First-principles data

Crystal & System & Functional & Remark & Standard deviation of the whole ESR pattern from In, Ga and H hyperfine splittings [mT] & Standard deviation of the whole ESR pattern from In, Ga and H hyperfine splittings (without the nucleus that adds most) [mT] & Participation ratio of the spin (as a share of a cell of about 160 atoms) \\
\hline
amorphous phase of In-Ga-Zn-O with 1:1:4 cation stoichiometry & O vacancy holding one H (charge 0; as H on metal; the missing O was bonded to 1 In and 2 Zn; nearest metals Zn at 1.8 Å, Zn at 1.9 Å, In at 2.5 Å, Zn at 2.8 Å and In at 3.0 Å) & r²SCAN & not checked against measurements; a learned potential made the glass; this form is never the stable one in HSE06 & 626.2 & 3.0 & 0.029 \\